Calculated properties

monoclinic La₈CoPdPt₂ (P2/m) by DFT-r2SCAN -> net moment 0.1 μB/atom